{"compound": "3C-SiC", "space_group": "F-43m", "system": "P on Si's site next to a vacancy of C, 3C polytype, charge +2, spin 1/2, about C3v symmetry, nucleus: Si with 4 C at 1.88 to 1.89 Å, 4.43 Å from the atom with the most spin, mean of 3 alike", "method": "DFT-HSE06", "remark": "the isotropic part lacks core polarization", "isotropic HFCC of ²⁹Si [MHz]": -5.52, "b(²⁹Si) (A∥ = a + 2b) [MHz]": -0.45}
{"compound": "alpha-aluminum(III) oxide", "system": "yttrium-for-aluminum substitution paired with a zinc-for-aluminum substitution, charge 0, spin 1/2, about C1 symmetry, nucleus: Y with 8 O at 2.07 to 3.04 Å, part of the defect, 4.19 Å from the atom with the most spin", "method": "DD-PBE0 on HSE06 geometries", "spin density integrated over the atom's Voronoi cell [electrons]": 0.006}
{"compound": "red copper oxide", "space_group": "No. 224", "system": "chlorine-for-oxygen substitution paired with a magnesium-for-copper substitution, global-minimum configuration found for each charge state", "method": "DFT-r2SCAN", "remark": "not checked against measurements", "Ω_rel for q = -1 with EF at the valence-band maximum [Å^3]": -8.9, "relaxation volume in charge state -1 with the Fermi level at the conduction band minimum [Å^3]": -11.8}
{"compound": "monoclinic hafnium(IV) oxide", "system": "sulfur-for-oxygen substitution paired with a titanium-for-hafnium substitution, charge -1, spin 1/2, on the O site with 3 Hf at a mean 2.08 Å, about C1 symmetry, nucleus: S with 1 Ti at 2.31 Å and 2 Hf at 2.40 to 2.49 Å, part of the defect, 2.31 Å from the atom with the most spin", "method": "DD-PBE0 on HSE06 geometries", "CQ(³³S) [MHz]": -4.53, "spin density integrated over the atom's Voronoi cell [electrons]": 0.012}
{"compound": "the reaction MoCl5* → MoCl4* + Cl* on Mo(321) precovered with 7.2 Cl per nm²", "system": "1.11 nm² cell", "method": "optB88-vdW//rev-vdW-DF2", "remark": "the same calculation in rev-vdW-DF2 missed its lab check on clean surfaces' barriers; the barrier may be too high, as the path starts above the reactants' lowest state; the layer rearranges into a higher form than its reference, and a lower one may exist; no saddle was found on the path; the clean surface's value is doubtful", "shift in the gas-referenced energy maximum of the proposed path relative to the clean surface [eV]": 4.65}
{"compound": "α-cristobalite SiO2(101) with 4.9 single silanols per nm²", "system": "C atom (in C10H28GeO2SbSi2; bonded to 2 H, O and C; one of 2 alike) of the adsorbed product of the step O-Ge(OEt)3* + Sb(SiMe3)3 → O-Ge(OEt)2(Sb(SiMe3)2)* + SiMe3(OEt) (earlier: Ge(OEt)4 binds at O-H and loses OEt as EtOH), coverage 0.61 per nm²", "method": "HSE06 ΔSCF on r2SCAN+rVV10 geometries", "remark": "its lab check passed, but had no case like this; the product may have lower forms; less sure, as electrons probably drifted into a level that the hole pulls down", "C 1s core ionization energy (relative to the vacuum level of the surface with no adsorbate, calibrated using one experimental peak) [eV]": 292.05}
{"compound": "amorphous In-Ga oxide (In:Ga = 1:1)", "system": "O atom (neighbours Ga at 1.86 Å (which has 4 O), Ga at 1.96 Å (4 O), In at 2.06 Å (6 O); 3.01 Å from the defect) at an O vacancy with one H 2.1 Å away (charge -1; as H on metal; the missing O was bonded to 2 In and 1 Ga; the metals nearest to the vacant site are Ga at 1.6 Å, In at 2.0 Å, In at 2.2 Å, In at 3.7 Å and Ga at 3.7 Å)", "method": "HSE06 on r2SCAN geometries", "remark": "such values missed their lab check; a learned potential made the glass; it may ionize in a larger cell; metals trap two of the electrons, and in HSE06 such forms are almost never as stable as charge +1", "¹⁷O quadrupole coupling C_Q (eQV_zz/h) [MHz]": 6.04, "electric field gradient asymmetry parameter": 0.28}
{"compound": "amorphous In-Ga-Zn oxide (In:Ga:Zn = 3:2:1)", "system": "O atom (bonded to 3 Ga; 2.67 Å from the defect) at interstitial H (charge -1; as H on metal; nearest metals Ga at 1.6 Å, Zn at 1.8 Å, Ga at 2.9 Å, Ga at 3.2 Å and In at 3.4 Å)", "method": "HSE06 on r2SCAN geometries", "remark": "such values missed their lab check; a learned potential made the glass; usually not the lowest form at this charge", "¹⁷O quadrupole coupling C_Q (eQV_zz/h) [MHz]": 6.48}